DFT results

HSE06 hybrid DFT gives the Ni_i defect in wurtzite zinc oxide a closest nickel–oxygen distance, charge state +2 of 2.03 Å and a closest nickel–oxygen distance, charge state +1 of 1.77 Å.

DD-RSH-CAM gives the Ni_Ga defect in alpha-gallium oxide a closest nickel–oxygen distance, charge state -1 of 2.02 Å and an off-centre displacement of the Ni atom at charge -1 of 0.01 Å.

DD-RSH-CAM gives Ni on Be's site in wurtzite BeO in P63mc a closest nickel–oxygen distance, charge state +2 of 1.79 Å, an off-centre displacement of the Ni atom at charge +2 of 0.01 Å, a closest nickel–oxygen distance, charge state +1 of 1.79 Å, an off-centre displacement of the Ni atom at charge +1 of 0.05 Å, a closest nickel–oxygen distance, charge state 0 of 1.88 Å and an off-centre displacement of the Ni atom at charge 0 of 0.09 Å.

HSE06 hybrid DFT gives the Ni_Zr defect in tetragonal zirconia a closest nickel–oxygen distance, charge state +6 of 1.80 Å, an off-centre displacement of the Ni atom at charge +6 of 0.58 Å, a closest nickel–oxygen distance, charge state +4 of 1.79 Å, an off-centre displacement of the Ni atom at charge +4 of 0.44 Å, a closest nickel–oxygen distance, charge state +3 of 1.81 Å and an off-centre displacement of the Ni atom at charge +3 of 0.41 Å.

r2SCAN meta-GGA gives the Ni_Ti defect in tetragonal barium titanate in P4mm, tetragonal (remark: the perfect host is probably unstable at 0 K) a closest nickel–oxygen distance, charge state -2 of 2.07 Å and an off-centre displacement of the Ni atom at charge -2 of 0.10 Å.

HSE06 hybrid DFT predicts that the Ni_i defect in t-hafnium oxide has a closest nickel–oxygen distance, charge state +4 of 1.82 Å, a closest nickel–oxygen distance, charge state +3 of 1.82 Å, a closest nickel–oxygen distance, charge state +2 of 1.99 Å, a closest nickel–oxygen distance, charge state +1 of 2.00 Å and a closest nickel–oxygen distance, charge state -2 of 1.98 Å.

DD-RSH-CAM gives the Ni_i defect in sapphire (alumina) a closest nickel–oxygen distance, charge state +4 of 1.80 Å, a closest nickel–oxygen distance, charge state +3 of 1.82 Å, a closest nickel–oxygen distance, charge state +2 of 1.96 Å, a closest nickel–oxygen distance, charge state +1 of 2.00 Å and a closest nickel–oxygen distance, charge state -2 of 1.96 Å.

r2SCAN meta-GGA gives the Ni_In defect in cubic indium oxide (Wyckoff 8a site, 6-fold coordinated by O, mean neighbour distance 2.18 Å) a closest nickel–oxygen distance, charge state +1 of 1.94 Å, an off-centre displacement of the Ni atom at charge +1 of 0.00 Å, a closest nickel–oxygen distance, charge state 0 of 1.96 Å, an off-centre displacement of the Ni atom at charge 0 of 0.00 Å, a closest nickel–oxygen distance, charge state -1 of 2.11 Å and an off-centre displacement of the Ni atom at charge -1 of 0.00 Å.

HSE06 hybrid DFT gives the Ni_Ti defect in cubic strontium titanate (remark: this charge state isn't settled) a closest nickel–oxygen distance, charge state 0 of 1.87 Å, an off-centre displacement of the Ni atom at charge 0 of 0.02 Å, a closest nickel–oxygen distance, charge state -2 of 2.04 Å, an off-centre displacement of the Ni atom at charge -2 of 0.00 Å, a closest nickel–oxygen distance, charge state -4 of 2.03 Å and an off-centre displacement of the Ni atom at charge -4 of 0.01 Å.

DD-RSH-CAM predicts that the Ni_Ti defect in anatase titanium dioxide (remark: this charge state isn't settled) has a closest nickel–oxygen distance, charge state -1 of 1.97 Å, an off-centre displacement of the Ni atom at charge -1 of 0.01 Å, a closest nickel–oxygen distance, charge state -2 of 2.03 Å, an off-centre displacement of the Ni atom at charge -2 of 0.00 Å, a closest nickel–oxygen distance, charge state -4 of 2.02 Å and an off-centre displacement of the Ni atom at charge -4 of 0.00 Å.

r2SCAN meta-GGA gives the Ni_La defect in hexagonal lanthanum oxide a closest nickel–oxygen distance, charge state +3 of 1.87 Å, an off-centre displacement of the Ni atom at charge +3 of 0.78 Å, a closest nickel–oxygen distance, charge state 0 of 1.79 Å, an off-centre displacement of the Ni atom at charge 0 of 1.07 Å, a closest nickel–oxygen distance, charge state -1 of 2.00 Å and an off-centre displacement of the Ni atom at charge -1 of 0.75 Å.

HSE06 hybrid DFT predicts that the Ni_i defect in macedonite (lead titanate) (remark: this charge state isn't settled) has a closest nickel–oxygen distance, charge state +3 of 1.83 Å, a closest nickel–oxygen distance, charge state +2 of 1.84 Å, a closest nickel–oxygen distance, charge state +1 of 1.98 Å and a closest nickel–oxygen distance, charge state 0 of 1.98 Å.